Calculated properties

RPBE gives H2O on unpassivated TaC(100) (molecular adsorption, coverage 0.78 nm⁻²) a shortest interfacial O-Ta bond, adsorbate O to substrate Ta of 2.46 Å.
rev-vdW-DF2 gives hexafluoroacetylacetone (enol) adsorbed on bare cubic TaN(100), distorted (coverage 0.65 per nm², intact) (remark: the thin slab distorts; the surface is metastable, as it has a lower form) a shortest interfacial O-Ta bond, adsorbate O to substrate Ta of 2.11 Å.
r2SCAN+rVV10 predicts that OH on clean Ta(110) (molecular adsorption, coverage 0.81 nm⁻²) (remark: at best metastable, as a reacted form is lower in r2SCAN+rVV10) has a shortest interfacial O-Ta bond, adsorbate O to substrate Ta of 2.19 Å and a largest change in oxygen-hydrogen bond length on adsorption of -0.008 Å.
rev-vdW-DF2 gives H2O(ads) on TaSi2(10-12) with Si termination a nearest-neighbour O_ads–Ta_surf distance of 2.42 Å and an O–H bond distance in the adsorbate of 0.98 Å.